DFT results

* In₃NP₂ in P3m1, No. 156, neutral N vacancy defect (Vac_N) (site 2 of 2), 36 atoms per supercell: HSE cell spin magnetic moment 1 μB, largest on-site spin moment 0.075 μB
* Al3B5N5P3 in Cm, neutral B interstitial, 32-atom cell: DD-PBE0 (remark: doubtful) cell spin magnetic moment 0.500 μB, largest on-site spin moment 0.189 μB
* fergusonite LaNbO₄ in C2/c, No. 15, Zn at the Nb position (Zn_Nb), on 1 of 4 sublattice sites: r²SCAN+rVV10 cell spin magnetic moment 3 μB, largest on-site spin moment 0.835 μB
* CoC₄N₂H₈O₄ in C2/m, No. 12, neutral C vacancy defect (Vac_C) (3-fold site), 38 atoms per supercell: r²SCAN cell spin magnetic moment 6 μB, largest on-site spin moment 2.572 μB